compound	symmetry	system	theory	electron effective mass [m_0]
tetragonal Ge2 Ni1 Pt1 Zr2	P-4m2	with the lattice vectors of Ti2PtNiGe2	GGA-PBE	0.74